Simulation summary

| Formula | System | Functional | Remark | Barrier to pass through the sheet from its deepest physisorption well [eV] |
|---|---|---|---|---|
| single HCl molecule on free-standing monolayer hexagonal BN with a ten-atom hole made of two fused rings, each of the 8 atoms at its rim capped by one H | after relaxation the defect differs on its two sides, one called upper | rev-vdW-DF2 on r2SCAN+rVV10 geometries | r2SCAN+rVV10 missed its lab check on the few such cases measured; partly strain, at r2SCAN+rVV10's lattice constant | 0.36 |